DFT results

HSE06 gives rhombohedral Ga2AlBN4 (R3m, #160) an average electron effective mass of 0.39 mₑ.
r2SCAN+D3(BJ) gives monoclinic In4SeS5 (Cm, #8) (remark: doubtful) an average electron effective mass of 0.42 mₑ.
mTASK predicts that cubic VRhGe (F-43m, #216) has an average electron effective mass of 0.43 mₑ.
PBEsol gives orthorhombic Zn2HgSTe2 (Imm2, #44) (remark: doubtful: the gap is so narrow that the bands may be inverted) an average electron effective mass of 0.04 mₑ.